Formula & Space group & Functional & Plasma energy [eV] & Root-mean-square Fermi velocity [×10⁵ m/s] & ρ·λ [×10⁻¹⁶ Ω m²] & Minimum plasma energy ħω_p [eV] & Maximum Drude plasma frequency [eV] & Resistivity–mean free path product along the best axis [×10⁻¹⁶ Ω m²] \\
\hline
Hf3Ni3PdAs4 & Pm & r2SCAN meta-GGA & 0.98 & 2.63 & 142 & 0.79 & 1.14 & 100 \\